Calculated properties

| Crystal | Symmetry | Case | Method | Result |
|---|---|---|---|---|
| VS2N3Cl2 | P-1 | neutral nitrogen vacancy (next to 1 S and 1 V), periodic cell with 32 atoms | DFT (r2SCAN) | net spin magnetisation per cell 1 μB; max. atomic spin moment m_s 0.964 μB |
| BiSr2RbO5 | Immm | (100) face, film thickness 4.2 Å | DFT (r2SCAN) | conduction band minimum below the vacuum level 2.59 eV |